Calculated properties

r2SCAN meta-GGA gives cubic NiSi₂ (Fm3̄m) (fluorite-type structure, in tension along [100], other stresses relaxed) a spacing of the Si-Si neighbours stretched most by the load at 27.5% strain in tension of 3.432 Å, a spacing of the Si-Si neighbours stretched most by the load at 30% strain in tension of 3.499 Å, a spacing of the Si-Si neighbours stretched most by the load at 32.5% strain in tension of 3.567 Å, a spacing of the Si-Si neighbours stretched most by the load at 35% strain in tension of 3.634 Å and a spacing of the Si-Si neighbours stretched most by the load at 37.5% strain in tension of 3.701 Å.